DFT results

compound & symmetry & theory & result \\
\hline
tetragonal NaCr$_{2}$CmO$_{8}$ & I$\bar{4}$m2 & r2SCAN & avg. Bader charge (Na) 0.91 e; avg. Bader charge (Cr) 2.20 e; mean net Bader charge per curium atom 2.26 e; avg. Bader charge (O) -0.95 e \\
cubic Ba$_{2}$MnTeO$_{6}$ & Fm$\bar{3}$m & r2SCAN+U & B$_{0}$ 128 GPa \\
triclinic Zr(NH$_{3}$)F$_{4}$ & P$\bar{1}$ & r2SCAN+rVV10 & stiffness coefficient c$_{24}$ 3.1 GPa; stiffness coefficient c$_{25}$ -4.3 GPa; stiffness coefficient c$_{26}$ -13.9 GPa; stiffness coefficient c$_{34}$ -2.6 GPa; stiffness coefficient c$_{35}$ -4.2 GPa; stiffness coefficient c$_{36}$ 5.0 GPa \\
orthorhombic TaNb$_{14}$Pt & Cmmm & r2SCAN & unscreened free-electron (Drude) plasma energy 5.69 eV; minimum unscreened plasma energy over polarizations 4.97 eV; lowest plasmon energy 11.17 eV; LSPR quality factor −ε′/ε″ (λ = 633 nm) 0.41; fraction of incident sunlight absorbed by an opaque specimen 30 %; VLT (10 nm film) 20 % \\